Na$_{3}$LiSe$_{2}$ in #115
functional: PBEsol
theoretical minimum direct band gap: 2.195 eV

TiRhCuSn in #216
functional: MACE-MPA-0 (machine-learned potential)
remark: without LO-TO splitting
highest optical phonon frequency at Γ: 190 cm^-1

MnGa in #198, at 5 GPa
functional: SOGGA
DOS near E$_{F}$ (about ±0.2 eV): 0.845 states/eV per atom
spin polarization around the Fermi energy: -18.47 %
largest local spin magnetic moment μ$_{spin}$: 1.889 Bohr magnetons

Y$_{2}$SiGe in #38
functional: r2SCAN
V/N: 22 Å³ per atom

fluorite-type lanthanum dihydride
functional: r2SCAN
cell length a: 5.667 angstrom
ρ: 5.144 g/cc
avg. NN distance r$_{NN}$: 2.454 angstrom
average nearest-neighbor distance around La (CN = 8): 2.454 angstrom
experiment: a = 5.667 Å (fluorite, X-ray diffraction), density 5.14 g/cm³ (fcc)

HfZrO2 in P321
functional: optB88-vdW
V/N: 13 Å³ per atom

Ti$_{4}$RhCu in #65
functional: MACE-MPA-0 (machine-learned potential)
min. optical phonon freq. at Γ (imag. as negative): 117.2 cm^-1

GaAl$_{3}$Sb$_{2}$As$_{2}$ in #25
functional: HSE06
bulk modulus: 64 GPa